DFT results

We ran DFT-PBE on half-Heusler YPdSb [F-43m] and found that its volume is 24 Å³/atom.
When Li1 O4 V1 Zn1 [Imma] is calculated with DFT-r2SCAN, the formation energy is -2.3 eV/atom.
When CsAu4Sn2 [Cmme] is calculated with DFT-r2SCAN, the magnetic moment is 0.0 Bohr magnetons per atom.
When Fe(OH)F2 [I4122] is calculated with r2SCAN+U, the magnetic moment is 0.0 Bohr magnetons per atom.